First-principles data

Compound, Space group, Case, Theory, Result
NiAl, Pm-3m, "adsorbed atomic O on the (110) surface, unreconstructed, with the step along [1-11], on the vicinal (5 4 -1) surface with terraces 10.5 Å wide, one O per 9.9 Å of step, with O in the terrace's middle, bonded to 1 Al of the terrace and 2 Ni of the terrace", DFT-PBEsol, height above the unrelaxed terrace 1.10 Å; shortest O-Al distance 1.76 Å
Rh, Fm-3m, "atomic nitrogen adsorbed on the (111) surface, surface: vicinal (332) (unreconstructed), step: B (close-packed, triangular microfacet), terrace width: 12.3 Å, coverage: 1 N/8.0 Å of step, site: mid-terrace hcp hollow, coordination: 3 Rh_terrace", DFT-PBEsol, height above the unrelaxed terrace 1.02 Å; shortest N-Rh distance 1.89 Å